Calculations on the etch step *PtBr + *Br → PtBr2(g) (the Pt is an adatom, and takes Br from the terrace) on Pt(111) bearing 3.7 terrace Br per nm² (1.07 nm² cell) with rev-vdW-DF2//r2SCAN+rVV10 (remark: not checked against measurements; its electronic state is in doubt; other bonds change too) yield a surface reaction energy before product desorption of -0.46 eV.